Ga₃PAsSb in P3m1, (11-20)-oriented surface, slab thickness = 4.1 Å by GGA-PBE (remark: doubtful: it includes the strain energy of another functional's geometry) => surface energy 0.41 J/m2